a wurtzite-phase AlN (0001) layer between two grounded Ru (0001) contacts (8 cation planes thick, hcp Ru strained to fit the film, abrupt single-domain model, with 2/3 N added for each outermost cation at its top interface) was studied in PBEsol with a finer k-mesh on r²SCAN+rVV10 geometries (remark: not checked against measurements), where its energy of the up-polarized state relative to the down-polarized state equals -1.46 J m⁻².
Within spin-polarized r²SCAN+rVV10 on geometries relaxed without spin, an MFM capacitor at V = 0 (film: Pca21 ZrO2 (001), both electrodes: TiN (111) with Ti termination) (8 cation planes thick, rock-salt TiN strained to fit the film, abrupt single-domain model, polarization counted from cubic fluorite, with 1/2 H added for each outermost cation at its top interface) (remark: not checked against measurements) is found to have an energy of the up-polarized state relative to the down-polarized state of -0.16 J m⁻².